Calculated properties

- Sc12MgCo6 (space group Im-3): r2SCAN shortest Co–Co bond length 2.15 Å, nearest-neighbour Sc–Co distance 2.47 Å, nearest-neighbour Sc–Mg distance 3.24 Å
- W$_3$ZrTl$_2$O$_{12}$ (space group C2, No. 5): HSE06 calculated E$_g$ 4.33 eV
- rutile iridium oxide: r2SCAN elastic constant C$_{11}$ 339 GPa, elastic constant C$_{12}$ 280 GPa, elastic constant C$_{13}$ 211 GPa, elastic constant C$_{33}$ 669 GPa, elastic constant C$_{44}$ 117 GPa, elastic constant C$_{66}$ 231 GPa
- Zn$_4$Pd$_{13}$La$_6$ (space group Im$\bar{3}$m, No. 229): r2SCAN Drude plasma energy ħΩ_p 2.62 eV, rms band velocity at the Fermi level 3.77 ×10⁵ m/s, ρλ 28.0 ×10⁻¹⁶ Ω m²